{"compound": "Co5CdIn10", "space_group": "#10", "method": "r2SCAN+DMFT at 600 K with a fixed double counting, paramagnetic, with an assumed rate for phonons", "remark": "with mostly assumed scattering", "dc resistivity ρ at T = 600 K (DMFT) [μΩ cm]": 245, "DMFT thermopower in the paramagnetic state at 600 K [μV/K]": -33}
{"compound": "HfMnB4", "space_group": "Cmmm", "method": "r2SCAN+DMFT at 600 K with a fixed double counting, paramagnetic, with an assumed rate for phonons", "remark": "with mostly assumed scattering", "dc resistivity ρ at T = 600 K (DMFT) [μΩ cm]": 53, "DMFT thermopower in the paramagnetic state at 600 K [μV/K]": -23}
{"compound": "IrV2O6", "space_group": "#14", "system": "double counting: following, bands: r2scan, kelvin: 600", "method": "r2SCAN+DMFT at 600 K, paramagnetic, with an assumed rate for phonons", "dc resistivity ρ at T = 600 K (DMFT) [μΩ cm]": 779}
{"compound": "FeTe", "space_group": "#67", "system": "double counting: fixed, bands: r2scan, kelvin: 600", "method": "r2SCAN+DMFT at 600 K with a fixed double counting, paramagnetic, with an assumed rate for phonons", "dc resistivity ρ at T = 600 K (DMFT) [μΩ cm]": 512}
{"compound": "TmMn6GaGe5", "space_group": "#35", "method": "r2SCAN+DMFT at 600 K with a fixed double counting, paramagnetic, with an assumed rate for phonons", "dc resistivity ρ at T = 600 K (DMFT) [μΩ cm]": 216, "Seebeck coefficient S at T = 600 K from dynamical mean-field theory [μV/K]": -4}
{"compound": "TiTa4Fe6Sb5", "space_group": "#1", "method": "r2SCAN+DMFT at 600 K with a fixed double counting, paramagnetic, with an assumed rate for phonons", "dc resistivity ρ at T = 600 K (DMFT) [μΩ cm]": 3286}
{"compound": "V2Mn3Fe4Si3", "space_group": "#44", "system": "double counting: fixed, bands: r2scan, kelvin: 600", "method": "r2SCAN+DMFT at 600 K with a fixed double counting, paramagnetic, with an assumed rate for phonons", "dc resistivity ρ at T = 600 K (DMFT) [μΩ cm]": 540, "DMFT thermopower in the paramagnetic state at 600 K [μV/K]": -69}
{"compound": "Ho3Fe4Ge4", "space_group": "#71", "method": "r2SCAN+DMFT at 600 K with a fixed double counting, paramagnetic, with an assumed rate for phonons", "dc resistivity ρ at T = 600 K (DMFT) [μΩ cm]": 204}
{"compound": "ErCoGe", "space_group": "#189", "system": "double counting: fixed, bands: r2scan, kelvin: 600", "method": "r2SCAN+DMFT at 600 K with a fixed double counting, paramagnetic, with an assumed rate for phonons", "remark": "with mostly assumed scattering", "dc resistivity ρ at T = 600 K (DMFT) [μΩ cm]": 109}
{"compound": "ScCoSn", "space_group": "#189", "system": "double counting: fixed, bands: r2scan, kelvin: 600", "method": "r2SCAN+DMFT at 600 K with a fixed double counting, paramagnetic, with an assumed rate for phonons", "remark": "with mostly assumed scattering", "dc resistivity ρ at T = 600 K (DMFT) [μΩ cm]": 85, "Seebeck coefficient S at T = 600 K from dynamical mean-field theory [μV/K]": -26}